First-principles data

r2SCAN predicts that intermetallic AuTl2 (space group I4/mcm) has an elastic shear modulus of 8 GPa and an E of 22 GPa.
r2SCAN predicts that intermetallic OsBe (space group Pm-3m) has an elastic shear modulus of 138 GPa and an E of 354 GPa.
r2SCAN predicts that the lanthanum tin sulfide La2SnS5 (space group Pbam) has an elastic shear modulus of 38 GPa and an E of 97 GPa.
r2SCAN gives EuMg (space group Pm-3m) an elastic shear modulus of 17.7 GPa and an E of 43 GPa.
r2SCAN predicts that CmF3 (space group P63/mmc) has an elastic shear modulus of 25 GPa and an E of 70 GPa.
r2SCAN gives Sc3B2N4 (space group Immm) an elastic shear modulus of 100 GPa and an E of 256 GPa.
r2SCAN predicts that the niobium ruthenium germanide NbRuGe (space group Pnma) (NSP calculation) has an elastic shear modulus of 81 GPa and an E of 217 GPa.
r2SCAN gives the gadolinium tantalum nitride GdTaN2 (space group P6_3/mmc) an elastic shear modulus of 162 GPa and an E of 400 GPa.